First-principles data

LAK on r2SCAN geometries predicts that an O atom (neighbours Ga at 1.96 Å (which has 5 O), In at 2.16 Å (5 O), In at 2.19 Å (6 O), In at 2.21 Å (4 O); 2.52 Å from the defect) at an O vacancy holding one H (charge +1; as H on metal; the missing O was bonded to 3 Ga; nearest metals Ga at 1.6 Å, Ga at 2.1 Å, Ga at 2.7 Å, Ga at 2.8 Å and In at 3.3 Å) in amorphous InGaZnO4 (cooled at 3 K/ps) (remark: such values missed their lab check; a learned potential made the glass; includes a lasting rearrangement of the glass; the sign means little, as η is near 1) has a quadrupole coupling C_Q of ¹⁷O of 1.77 MHz and a field-gradient asymmetry η of 0.94.